DFT results

1T-Li<sub>2</sub>NiO<sub>2</sub>(0001), film thickness 14.8 Å / PBEsol+DMFT / largest lasting moment of a d shell in the paramagnet: 1.891 μB / largest instantaneous moment of a d shell: 1.918 μB
Ta<sub>2</sub>NbCo<sub>2</sub>Mo<sub>4</sub> (#12) / PBEsol+DMFT / largest lasting moment of a d shell in the paramagnet: 0.614 μB / largest instantaneous moment of a d shell: 1.750 μB / mass enhancement of the quasiparticles: 1.555
HfMnIrRh(110) (#216), film thickness 4.4 Å / PBEsol+DMFT / largest lasting moment of a d shell in the paramagnet: 3.969 μB / largest instantaneous moment of a d shell: 4.070 μB
Ir<sub>2</sub>CuZn<sub>5</sub> (#139), Ru<sub>Ir</sub>, 1 out of 8 / PBEsol+DMFT / largest lasting moment of a d shell in the paramagnet: 0.120 μB / largest instantaneous moment of a d shell: 1.323 μB
Na<sub>2</sub>PbMnCl<sub>6</sub> (#146) / PBEsol+DMFT / largest lasting moment of a d shell in the paramagnet: 4.870 μB / largest instantaneous moment of a d shell: 4.884 μB
filled skutterudite Co<sub>4</sub>SnSb<sub>12</sub>, Zn<sub>Co</sub>, 1 out of 8 / PBEsol+DMFT / largest lasting moment of a d shell in the paramagnet: 0.103 μB / largest instantaneous moment of a d shell: 1.336 μB
MoReSn<sub>2</sub>S<sub>8</sub> (#1), Ge<sub>Sn</sub> (site 1 of 2), 1 out of 6 / PBEsol+DMFT / largest lasting moment of a d shell in the paramagnet: 0.179 μB / largest instantaneous moment of a d shell: 1.768 μB
SrRhNiGa<sub>2</sub>(100) (#119), film thickness 8.2 Å / PBEsol+DMFT / largest lasting moment of a d shell in the paramagnet: 0.060 μB / largest instantaneous moment of a d shell: 1.132 μB / mass enhancement of the quasiparticles: 1.116
Fe13Ge3 (Pm-3m), Sb substituting for Ge, 1 in 6 / PBEsol+DMFT / largest lasting moment of a d shell in the paramagnet: 2.428 μB / largest instantaneous moment of a d shell: 2.651 μB
NbCo<sub>4</sub>Ni (#216) / PBEsol+DMFT / largest lasting moment of a d shell in the paramagnet: 0.497 μB / largest instantaneous moment of a d shell: 1.757 μB
Ti<sub>2</sub>V<sub>5</sub>W<sub>5</sub> (#156) / PBEsol+DMFT / largest lasting moment of a d shell in the paramagnet: 0.510 μB / largest instantaneous moment of a d shell: 1.937 μB
CaCuO<sub>2</sub> (#123) / PBEsol+DMFT / largest lasting moment of a d shell in the paramagnet: 0.225 μB / largest instantaneous moment of a d shell: 0.790 μB